First-principles data

formula  space group  case  functional  remark  result
TaW₂N₃  Cm  -  DFT-PBEsol  -  intrinsic resistivity at 300 K 30 μΩ cm
YCo₂Ge₂  I4/mmm  -3% biaxial strain in the (001) plane  BEEF-vdW  without LO-TO splitting  highest Γ-point phonon frequency 317 cm-1
AlB₂N₃  P6₃mc  -1.5% biaxial strain in the (0001) plane, other dimensions held  DFT-r2SCAN  -  nearest-neighbor distance averaged over all atoms 1.590 angstrom; minimum distance from B to its nearest neighbors 1.518 angstrom; largest B–ligand distance in the first coordination shell 1.653 angstrom
ZrCuIn  F4̄3m  -  DFT-HSE06  -  formation energy -0.3 eV/atom
TaNi₂  P6/mmm  on the lattice of MoNi2  DFT-PBEsol  -  N(E) within ~0.2 eV of EF 1.126 states/eV per atom; average band velocity magnitude at EF 3.738 10⁵ m/s; maximum spin magnetic moment on a single atom 0.000 μB
BaMg₂P₂O₈  P3̄  -  MACE-MPA-0 (machine-learned potential)  without LO-TO splitting  highest Γ-point phonon frequency 1129 cm-1
ordered Mg₀.₇₅Cd₀.₂₅Ge₂  R3̄m  -  DFT (LDA)  -  N(E) within ~0.4 eV of EF 0.265 states/eV per atom; ΔE_mix vs. R3̄m MgGe₂ and R3̄m CdGe₂ 1.832 meV atom⁻¹
HfZrPd₂Cu₂Al₂  P4̄m2  -  DFT-r2SCAN  -  cell parameter a 4.448 angstrom; c 6.335 angstrom; D_calc 8.792 g cm⁻³; nearest-neighbor distance averaged over all atoms 2.722 angstrom